KMnCrSe2 (I-4m2) by HSE06 => computed minimum direct band gap 0.99 eV, calculated density 4.08 g/cc
AuCl$_2$Cs (I4/mcm) by HSE06 => computed minimum direct band gap 4.96 eV
BiF$_6$Lu (Pmc2$_1$) by HSE06 => computed minimum direct band gap 6.90 eV
Ni$_2$O$_6$SbSc (R3) by r²SCAN+U => computed minimum direct band gap 3.51 eV
Ba$_2$HO$_{22}$P$_6$V$_3$ (P-1) by r²SCAN+U => computed minimum direct band gap 1.57 eV
AuCs$_6$SbTe (Imm2) by HSE06 => computed minimum direct band gap 1.01 eV
BaCl$_2$O$_3$Pb$_3$ (P1) by HSE06 => computed minimum direct band gap 3.73 eV, calculated density 5.85 g/cc, E$_{hull}$ (compound itself excluded from the hull) 73 meV/atom
YLiRb2F6 (Fm-3m) by HSE06 => computed minimum direct band gap 9.34 eV
sodium trioxovanadate(V) (NaVO$_3$) (C2/c) by r²SCAN+rVV10 => computed minimum direct band gap 2.67 eV
trigonal hafnium molybdate (P-3m1) by HSE06 => computed minimum direct band gap 4.96 eV, calculated density 4.28 g/cc, E$_{hull}$ (compound itself excluded from the hull) -50 meV/atom
CuLi$_2$N (C2/m) by HSE06 => computed minimum direct band gap 1.35 eV, calculated density 3.57 g/cc, E$_{hull}$ (compound itself excluded from the hull) 13 meV/atom
inverse spinel NFO (Imma) by r²SCAN+U => computed minimum direct band gap 1.73 eV
Hg2O (C2/c) by HSE06 => computed minimum direct band gap 1.57 eV
SrTa2O6 (C2/m) by PBE => computed minimum direct band gap 4.18 eV; vs measured: SrTa2O6 (orthorhombic, Pnma): band gap = 4.4 eV
F$_3$O$_3$PSr$_2$ (Cc) by HSE06 => computed minimum direct band gap 7.43 eV
Co$_2$NaO$_4$ (Pmm2) by r²SCAN+U => computed minimum direct band gap 1.41 eV
lithium tetrahydroborate (LiBH$_4$) (F-43m) by r²SCAN+rVV10 => computed minimum direct band gap 7.02 eV
F$_3$IK (P4$_2$/mmc) by PBE => computed minimum direct band gap 2.45 eV
(C2H6O)(Cl2) (P21/m) by r²SCAN+D4 => computed minimum direct band gap 3.01 eV
BaP3 (C2/m) by HSE06 => computed minimum direct band gap 1.29 eV
BaSeS2 (P-421m) by HSE06 => computed minimum direct band gap 2.26 eV
CdK$_2$SnTe$_4$ (I-42m) by HSE06 => computed minimum direct band gap 1.63 eV
CsKPtAs2 (Cmcm) by HSE06 => computed minimum direct band gap 1.62 eV
GeSbTe (P3m1) by HSE06 => computed minimum direct band gap 0.68 eV
GeHgSe$_4$Tl$_2$ (I-42m) by HSE06 => computed minimum direct band gap 1.17 eV
CsKRuO4 (C2) by r2SCAN => computed minimum direct band gap 1.32 eV
AlB3O6 (P21) by HSE06 => computed minimum direct band gap 8.58 eV
As$_4$K$_2$Mn$_3$Sn (Cm) by HSE06 => computed minimum direct band gap 0.73 eV
ThMn4As4 (P2/m) by HSE06 => computed minimum direct band gap 0.19 eV
MnAlSb2O6 (P-1) by HSE06 => computed minimum direct band gap 2.81 eV
Lu3Hf4Nb3O20 (C2/c) by r²SCANh => computed minimum direct band gap 5.15 eV, calculated density 8.86 g/cc, E$_{hull}$ (compound itself excluded from the hull) 26 meV/atom
AlCaNb$_2$O$_6$ (Imm2) by r2SCAN => computed minimum direct band gap 1.11 eV